First-principles data

crystal; case; method; ∠(Br–Al–S)_max [degrees]
gaseous AlBr3(SMe2)⁺; doublet, cation of: tribromo(dimethyl sulfide)aluminium; ωB97X-D3(BJ); 110